First-principles data

alpha-Al2O3 (space group R-3c, #167), Y_{Al}, charge +1, spin 1/2, about C1 symmetry by PBEsol on HSE06 geometries -> total spin population on the Al atoms -0.01 electrons, total spin population on the O atoms 1.00 electrons, total spin population on the Y atoms 0.01 electrons